DFT results

KLiYF5 (P21/c) was studied in r²SCAN, where its pressure coefficient of the highest-frequency mode equals 2.0 cm-1/GPa, its mode Grüneisen parameter γ of the highest optical phonon equals 0.19, its lowest mode Grüneisen constant from 50 cm-1 upwards equals -0.1 and its K equals 54 GPa.

Within r2SCAN+rVV10, tetragonal TlInSe$_2$ (I4/mcm) is found to have a minimum indium–selenium bond distance d$_{min}$ of 2.62 Å and a Tl–Tl nearest-neighbor distance of 3.43 Å.